DFT results

Crystal & Symmetry & Case & Method & Remark & Result \\
\hline
ordered MoS$_{0.5}$Se$_{1.5}$ & - & two-dimensional structure, +1% uniaxial strain along a shortest lattice vector & r2SCAN & doubtful & ionization potential (IP) 5.53 eV \\
molybdenum cobalt arsenide MoCo$_2$As$_{12}$ & C2/c & - & PBE & - & volume per atom 18.3 Å3/atom \\